Computed values

At the r²SCAN level, a Pb dopant on a Si site in NpNi$_{2}$Si$_{2}$ (I4/mmm) (1 in 16) (remark: doubtful: it includes the strain energy of another functional's geometry) shows an energy of substitution of 1.05 eV. At the SevenNet-0 (machine-learned potential) level, a Ge dopant on a Ga site (site 3 of 5) in InGa$_{5}$As$_{4}$Sb$_{2}$ (Pmm2) (1 in 10) shows an energy of substitution of 0.68 eV.